r2SCAN meta-GGA predicts that monoclinic Ba2O6PaTl [P2_1/c] has a calculated least direct gap of 3.09 eV.

r2SCAN meta-GGA predicts that monoclinic CuMn2Na3Te4 [Cm] has a net magnetic moment of 0.00 μB per atom.

r2SCAN+rVV10 gives orthorhombic Ba4FI4P [I222] a net magnetic moment of 0.00 μB per atom.

In experiments on BaBr2 (Pnma), the density is 4.8 g/cm³ (298 K) and the cohesive energy is 275.8 kcal/mol. r2SCAN+rVV10 gives fluorite-type BaBr2 a density of 4.39 g/cm³, an energy above competing phases of 23 meV/atom and a cohesive energy of 4.26 eV/atom.

r2SCAN meta-GGA predicts that Li2BeO2 [I-42d] has a formation energy of -2.31 eV per atom.

r2SCAN meta-GGA predicts that hexagonal BeNi6P2 [P-62m] has a density of 7.59 g/cm³, a cohesive energy of 4.73 eV/atom and a states at Fermi level of 0.331 per eV per atom.

r2SCAN+rVV10 gives K2LiCoCl6 [Fm-3m] a volume of 21.7 Å³ per atom.

GGA-PBE predicts that monoclinic CsHf2Se4 [P2/m] (non-spin-polarized) has a density of 6.01 g/cm³, a cohesive energy of 4.81 eV/atom and a states at Fermi level of 0.35 per eV per atom.

r2SCAN+U predicts that monoclinic Co2CrO8V [Cm] (element: Li) has a mean binding energy of Li in the voids of 4.10 eV per atom, a mean voltage on filling with Li of 4.10 V, a swelling on filling with Li of 8.6 %, a Li atoms taken up per formula unit of 1 and an energy above rivals once filled with Li of 23 meV per atom.

r2SCAN meta-GGA gives trigonal NaO6OsU [P-31c] a formation energy of -2.20 eV per atom.

r2SCAN meta-GGA gives hexagonal Hf [P6/mmm] a net magnetic moment of 0.00 μB per atom.

r2SCAN meta-GGA gives orthorhombic CsO6SbW [Imma] a density of 6.48 g/cm³, an energy above competing phases of 6 meV/atom and a cohesive energy of 5.24 eV/atom.

derived from r2SCAN and from the RPA on formation and cohesion (on PBE's orbitals) predicts that cubic H6Mg2Ru [Fm-3m] has a correction by the RPA to the formation energy of 0.07 eV per atom.

r2SCAN meta-GGA gives monoclinic AuBrF [C2/m] a formation energy of -0.62 eV per atom.

r2SCAN+rVV10 predicts that hexagonal CsPZn [P6_3/mmc] has a density of 4.58 g/cm³ and a cohesive energy of 2.55 eV/atom.

r2SCAN+D4 predicts that monoclinic AuHgIS [P2_1/m] has a formation energy of -0.21 eV per atom.